Simulation summary

gaseous GeFI, name: fluoroiodogermylene
functional: G0W0@ωB97X-D3(BJ)//ωB97X-D3(BJ)
binding energy of occupied level 1 (counted from the highest, with levels of like energy grouped): 9.9 eV
binding energy of occupied level 2 (counted from the highest, with levels of like energy grouped): 10.2 eV
binding energy of occupied level 3 (counted from the highest, with levels of like energy grouped): 10.2 eV
binding energy of occupied level 4 (counted from the highest, with levels of like energy grouped): 13.9 eV
binding energy of occupied level 5 (counted from the highest, with levels of like energy grouped): 14.9 eV
binding energy of occupied level 6 (counted from the highest, with levels of like energy grouped): 17.8 eV

cubic copper (space group Fm-3m), complex of two manganese atoms replacing two copper atoms, 108-site supercell, 3.55 Å apart, on lattice sites 3.57 Å apart, sharing 4 host neighbours, parallel moments
functional: DFT-r2SCAN
change in the relaxation volume on pairing: -0.2 Å³
largest displacement of a host atom: 0.05 Å
Bader charge of Mn: 0.72 e
shortest Mn-Cu distance: 2.55 Å
displacement of Mn off the lattice site: 0.01 Å

Cl elimination from cyclo[CH(SiCl2)CHCHCHCH]* to cyclo[CH(SiCl)CHCHCHCH]* + Cl* on HfSi(210) with Si termination (axes b < c < a)
functional: RPBE//rev-vdW-DF2
remark: not checked against measurements
reaction energy (each species adsorbed separately): -0.55 eV

reaction Hf(cyclo[CCHCHCHCH])Cp(NH)* → Hf(cyclo[CCHCHCHCH])(NH)* + (Cp)* on Hf/N-terminated HfN(100)
functional: optB88-vdW//rev-vdW-DF2
remark: this method puts whole depositions too far uphill
reaction energy (each species adsorbed separately): 0.57 eV

monoclinic hafnium(IV) oxide (space group P21/c), H interstitial next to an O self-interstitial, net spin 1 μB at charge -2 and 0 μB at charge -3, in a metastable form at charge -3
functional: HISS
remark: one charge is never the lowest (negative U); the pair isn't bound at some charges; the host also self-traps holes; such values missed their lab check
vertical emission energy if radiative (hole capture at charge -3): 1.26 eV

gallium mononitride, Ge at the Ga position next to Li at the Ga position, charge +1, spin 1, about C1 symmetry, nucleus: N with 3 Ga at 1.94 to 1.95 Å and 1 Li at 2.33 Å, with the most spin
functional: r²SCAN on HSE06 geometries
quadrupole coupling eQVzz/h of ¹⁴N: 3.35 MHz
net spin on the atom (in its Voronoi cell): 0.670 electrons

Ag diffusion along the Σ7 (321)[-111] symmetric tilt grain boundary in fcc Rh
functional: RPBE
remark: the same calculation in r2SCAN missed its lab check
energy of the substitutional Ag above the most stable state of Ag there: 0.00 eV
energy of the pair of substitutional Ag and a vacancy on Rh sites above the most stable state of Ag there: 0.40 eV

SiH3N(CH3)2 adsorbate on the Si-terminated (011) surface of IrSi (axis setting b < a < c) precovered with 19.1 Ir atoms per nm², 1.57 nm² cell
functional: r²SCAN+rVV10//rev-vdW-DF2
remark: the same calculation in rev-vdW-DF2 missed its lab check on clean surfaces; it may split as it lands
adsorption energy (negative if bound): -1.82 eV

amorphous In-Zn oxide (In:Zn = 2:1), O atom (of a hydroxyl; neighbours Zn at 1.96 Å (which has 4 O), In at 2.18 Å (6 O); H at 0.979 Å; 0.98 Å from the defect) at interstitial H (charge +1; as a hydroxyl; nearest metals Zn at 2.4 Å, Zn at 2.5 Å, In at 2.6 Å, Zn at 2.6 Å and Zn at 3.0 Å), 1 eV broadening, energy scale calibrated to ZnO's measured peak
functional: r²SCAN with half a core hole
remark: such values missed their lab check; a learned potential made the glass
onset of the O K-edge absorption (where the cross-section reaches 0.25 Mb): 533.42 eV
centroid of the O K-edge absorption (over 528 to 548 eV): 539.75 eV
peak energy of the O K-edge absorption (1st of 3 peaks): 535.6 eV
peak energy of the O K-edge absorption (2nd of 3 peaks): 538.9 eV
peak energy of the O K-edge absorption (3rd of 3 peaks): 540.5 eV

gaseous Ir(allyl)(CO)3, name: (allyl)tricarbonyliridium
functional: G0W0@ωB97X-D3(BJ)//ωB97X-D3(BJ)
remark: not checked against measurements
binding energy of occupied level 13 (counted from the highest, with levels of like energy grouped): 16.6 eV
binding energy of occupied level 14 (counted from the highest, with levels of like energy grouped): 16.8 eV
binding energy of occupied level 15 (counted from the highest, with levels of like energy grouped): 18.9 eV
binding energy of occupied level 16 (counted from the highest, with levels of like energy grouped): 18.9 eV
binding energy of occupied level 17 (counted from the highest, with levels of like energy grouped): 18.9 eV
binding energy of occupied level 18 (counted from the highest, with levels of like energy grouped): 19.3 eV

amorphous Ga-Zn oxide (Ga:Zn = 1:5), Zn atom (bonded to 4 O; 3.36 Å from the defect) at an O vacancy holding one H (charge -1; as H on metal; the missing O was bonded to 4 Zn; nearest metals Zn at 1.6 Å, Zn at 1.7 Å, Zn at 1.7 Å, Zn at 2.2 Å and Zn at 3.5 Å)
functional: DFT-r2SCAN
remark: not checked against measurements; a learned potential made the glass; metals trap two of the electrons, and in HSE06 such forms are almost never as stable as charge +1; without the cell's charged background, about 0.2 eV higher per unit of positive charge; with the core hole its sign may differ
initial-state Zn 1s binding-energy shift (relative to its element's mean in the defect-free film): -0.14 eV
initial-state Zn 1s binding-energy shift (relative to the same atom without the defect): -0.11 eV

the aqueous cleavage of the W-O bond of WO2(OH)-OWO2OH (a cluster model of WO3) by water, 6 further explicit waters, in pure water, hydrolysis
functional: ωB97M-V/C-PCM//B3LYP-D4
remark: this method missed its lab check; the metal has fewer neighbors than in many solids, so may react far more easily than its film; the metal may hold too few waters; ωB97M-V's barriers on metals are below measured ones; forms with a further bridge, which can be much lower, were left out
Gibbs energy barrier at 25 °C (largest rise from the reactants or any minimum reached first): 65.3 kJ/mol
log10 of the Eyring rate per bond in s⁻¹ (25 °C, in pure water): 1.4

Au (space group Fm-3m), dissolved Al
functional: DFT-r2SCAN
remark: this method missed its lab check on differences between solutes
equilibrium activation energy of diffusion by vacancies, from its most stable site: 0.70 eV

tetragonal zirconium(IV) silicate (space group I41/amd), F at the O position next to P at the Si position, charge +1, spin 1/2, about Cs symmetry, nucleus: P with 3 O at 1.54 Å, part of the defect and with the most spin
functional: DFT-HSE06
remark: this charge is never the stable one; the isotropic part lacks core polarization
isotropic ³¹P hyperfine coupling a: 2423 MHz
axial ³¹P hyperfine coupling b (A∥ = a + 2b): 172 MHz

reaction Ru(Me-amd)2(CO)2* → Ru(Me-amd)(CO)2* + Me-amd* on Ru(10-15) precovered with 10.6 B per nm², 1.69 nm² cell, Me-amd: N,N'-dimethylacetamidinate
functional: rev-vdW-DF2
remark: this method missed its lab check on clean surfaces' barriers; the surface itself rearranges; a bond is so stretched that an adsorbate may be little more than its pieces; the search may have missed a lower arrangement of the layer; only an estimate, as no saddle converged
activation barrier from the adsorbed reactant: 0.23 eV

amorphous Ga-Zn-O with Ga:Zn = 5:1, Zn atom (with a share of the trapped electrons; neighbours O at 2.02, 2.02 and 2.03 Å; nearest metal Ga at 2.43 Å; 2.66 Å from the defect) at interstitial H (charge -1; as a hydroxyl; nearest metals Ga at 2.3 Å, Ga at 2.4 Å, Ga at 2.6 Å, Zn at 2.7 Å and Ga at 3.1 Å)
functional: DFT-r2SCAN
remark: not checked against measurements; a learned potential made the glass; metals trap two of the electrons; without the cell's charged background, about 0.2 eV higher per unit of positive charge; with the core hole its sign may differ
initial-state Zn 1s binding-energy shift (relative to its element's mean in the defect-free film): 0.22 eV
initial-state Zn 1s binding-energy shift (relative to the same atom without the defect): -0.05 eV

C_i near the SiO2/4H-SiC(11-20) interface, 2.5 Å into the amorphous SiO2 from interface 2, bonded to 2 O + 1 Si at charge +2, bonded to 2 O + 1 Si at charge -2
functional: TASK
remark: one site in one model; shallow levels aren't counted; includes a wider rearrangement of the stack; its rebonding leaves an atom further out short of a bond; the defect moves or rebonds away from this site
stable charge with the Fermi level at the VBM of 4H-SiC: 1 e
stable charge with the Fermi level at the CBM of 4H-SiC: -1 e

monoclinic zirconium(IV) oxide, F at the O position next to the F interstitial, charge -1, spin 1/2, on the O site with 3 Zr at a mean 2.09 Å, about C1 symmetry, nucleus: Zr with 7 O at 2.05 to 2.21 Å, 4.08 Å from the atom with the most spin
functional: r²SCAN on HSE06 geometries
net spin on the atom (in its Voronoi cell): 0.012 electrons

tetragonal moly disilicide (space group I4/mmm), Sb(i) migration
functional: optB86b-vdW on r²SCAN geometries
remark: not checked against measurements
migration barrier (within the (001) plane): 2.75 eV
upper bound on the migration barrier (in all three dimensions): 3.82 eV

a Ga vacancy near the interface of Si3N4 on the polar faces of Al0.25Ga0.75N, 5.8 Å into the Al0.25Ga0.75N from interface 1, the metal face, (0001), of Al0.25Ga0.75N against Si3N4, at a site bonded to 4 N, Fermi level at the VBM of Al0.25Ga0.75N, against α-Ga
functional: HISS
remark: one site in one model; a broken-symmetry spin state; a hybrid's energy for a metal is a doubtful reference; not checked against measurements
formation energy (charge +1): 6.41 eV

otherwise hydrogen-terminated Si(001) 2x1 surface with rebonded SB-type steps, reaction SiH3CH3(g) → SiH3* + CH3* (dissociative adsorption) at the two atoms of the upper terrace's last dimer (bare Si and bare Si), 4.73 nm² cell
functional: r²SCAN+rVV10
remark: a bare dimer is flat rather than buckled in some state
Si-Si distance at the transition state (a bond that the reaction forms): 2.47 Å
C-Si distance at the transition state (a bond that the reaction forms): 2.66 Å
Si-C distance at the transition state (a bond that the reaction breaks): 1.96 Å
lower bound on the transition state's imaginary frequency: 150 cm-1

amorphous In-Ga-O with In:Ga = 1:2, O atom (bonded to 2 In and 1 Ga; 2.70 Å from the defect) at interstitial H (charge -1; as a hydroxyl; nearest metals Ga at 2.4 Å, Ga at 2.5 Å, Ga at 2.7 Å, Ga at 2.8 Å and In at 3.2 Å)
functional: LAK on r²SCAN geometries
remark: such values missed their lab check; a learned potential made the glass; it may ionize in a larger cell; metals trap two of the electrons, and in HSE06 such forms are almost never as stable as charge +1
quadrupole coupling C_Q of ¹⁷O: 4.32 MHz

polar orthorhombic (Pca21) Hf0.25Zr0.75O2 with Ga on 12.5% of the cation sites and compensating vacancies on 3.12% of the O sites, stress-free, one quasi-random Zr21Hf7Ga4O62 cell, single domain, axis 1 the long one and 3 along the polarization as counted from fluorite
functional: r²SCAN+rVV10
remark: not checked against measurements; the polar phase is strongly distorted
elastic constant C11: 304 GPa
elastic constant C22: 360 GPa
elastic constant C33: 366 GPa
elastic constant C23: 125 GPa
elastic constant C13: 93 GPa
elastic constant C12: 124 GPa

a-InGaZnO4 (6.9 OH/nm²), band of the O-H stretch of OH bonded to two Zn (one mode per cell) at the reacting site before the step O-H* + HfCl4 → O-HfCl3* + HCl, 1.2 nm² cell
functional: r²SCAN+rVV10
remark: not checked against measurements; one small patch, and a learned potential made the glass
infrared intensity (per cell, field normal to the surface): 14 km/mol